First-principles data

RPBE at r2SCAN's lattice gives a complex of a vanadium atom occupying a Si lattice site and a Mg atom occupying a Si lattice site in 4H-silicon carbide (4H polytype, charge +1, Cs symmetry, local vibrational mode: the highest of 4, mostly of atoms other than the defect's Mg, in a phonon gap) (remark: its lab check passed, but had no case like this) a harmonic frequency ω of 660 cm⁻¹.
r²SCAN predicts that a Zn atom (bonded to 4 O; 3.50 Å from the defect) at an O vacancy (charge +2; the missing O was bonded to 2 In and 2 Zn; nearest metals Zn at 2.3 Å, Zn at 2.4 Å, In at 2.4 Å, In at 2.7 Å and Zn at 2.9 Å) in amorphous In-Zn-O with In:Zn = 1:5 (remark: not checked against measurements; a learned potential made the glass; without the cell's charged background, about 0.2 eV higher per unit of positive charge; with the core hole its sign may differ) has an initial-state chemical shift of the Zn 1s binding energy from its mean in the defect-free film of 0.11 eV and a change in the atom's initial-state Zn 1s binding energy on introducing the defect of 0.17 eV.